amorphous mixed oxide of indium, gallium and zinc in the atomic proportions 4:2:3, O atom (bonded to 2 In and 2 Zn; 3.89 Å from the defect) at interstitial H (charge -1; as H on metal; nearest metals In at 2.0 Å, In at 2.0 Å, In at 2.3 Å, Zn at 3.0 Å and Zn at 3.0 Å) | r2SCAN meta-GGA (remark: not checked against measurements; a learned potential made the glass; usually not the lowest form at this charge; includes a lasting rearrangement of the glass; without the cell's charged background, about 0.2 eV higher per unit of positive charge; with the core hole its sign may differ) | initial-state O 1s binding-energy shift (relative to its element's mean in the defect-free film) -0.24 eV | initial-state O 1s binding-energy shift (relative to the same atom without the defect) -0.91 eV
In on free-standing graphene with an O_4 divacancy (O substituting rim carbons), at the transition state for crossing the sheet | r²SCAN+rVV10 | deformation energy of the sheet 3.87 eV